| compound | theory | result |
|---|---|---|
| NiSi (011) [Pnma]/Bi (01-12) [R-3m] | r2SCAN+rVV10 | W_sep 1.32 J/m^2; shortest interatomic distance across the interface 2.65 Å; ΔΦ (NiSi relative to Bi) 0.76 eV |
| LiGa (111) [Fd-3m]/MoSi2 (001) [I4/mmm] | r2SCAN+rVV10 | W_sep 1.78 J/m^2; shortest interatomic distance across the interface 2.53 Å; ΔΦ (LiGa relative to MoSi2) -1.40 eV |
| PtSn (10-11) [P63/mmc]/TaNi2 (112) [I4/mmm] | r2SCAN+rVV10 | W_sep 3.81 J/m^2; shortest interatomic distance across the interface 2.55 Å; ΔΦ (PtSn relative to TaNi2) 0.95 eV |
| W (111) [Im-3m]/Ir3Si4 (100) [Pnma] | r2SCAN+rVV10 | W_sep 4.79 J/m^2; shortest interatomic distance across the interface 2.43 Å; ΔΦ (W relative to Ir3Si4) -0.45 eV |